DFT results

[r2SCAN+rVV10 with HSE06 band edges] SrPd2(111) (Fd-3m) deposited on PbTiO3(100) (P4mm) (remark: this method failed a lab check: a barrier's change between two metals on one substrate): n-type Schottky barrier height = 0.28 eV, p-type Schottky barrier height = 2.58 eV
[r2SCAN with HSE06 band edges] Ni3Sb on SiGe(110) (remark: this method failed its lab check): n-type Schottky barrier height = 0.73 eV, p-type Schottky barrier height = 0.30 eV